Calculated properties

DFT-PBEsol gives Rh₂VMn [P4/mmm] (remark: not the ground state) an enthalpy of formation of -0.2 eV/atom.
MACE-MPA-0 (machine-learned potential) gives CuCoAs [P4/nmm] an enthalpy of formation of -0.1 eV/atom.
DFT-r2SCAN gives Sn6SSeTe4 [Cm] (remark: doubtful: it relaxed to a cell whose proportions differ from the given one's by over 8%) an enthalpy of formation of -0.2 eV/atom.
MS-PBEl predicts that Mn6NiAl [Pm-3] (remark: doubtful: it includes the strain energy of another functional's geometry) has an enthalpy of formation of 0.2 eV/atom.
optPBE-vdW predicts that SnNbHf₂ [Cmcm] (remark: doubtful: it includes the strain energy of another functional's geometry) has an enthalpy of formation of -0.2 eV/atom.
RPA@r2SCAN gives InAu₂Sb [P4/mmm] an enthalpy of formation of -0.1 eV/atom.
PET-OMat-S (machine-learned potential) predicts that Sc₄Te₃S₄ [C2/m] has an enthalpy of formation of -1.5 eV/atom.
DFT-PBEsol gives AlBa₄ [I4/m] an enthalpy of formation of -0.1 eV/atom.
MS-B86bl gives Lu₄CSeS [Imma] (remark: doubtful: it includes the strain energy of another functional's geometry) an enthalpy of formation of -1.1 eV/atom.
DFT-HSE06 gives InPt₅Co₄ [P4/mmm] (remark: doubtful: it includes the strain energy of another functional's geometry) an enthalpy of formation of -0.4 eV/atom.
AM05 gives SrMg2As2O8 [R-3] (remark: doubtful: it includes the strain energy of another functional's geometry) an enthalpy of formation of -2.0 eV/atom.
SevenNet-0 (machine-learned potential) predicts that Ba₂C₂Cl [C2/c] has an enthalpy of formation of -1.0 eV/atom.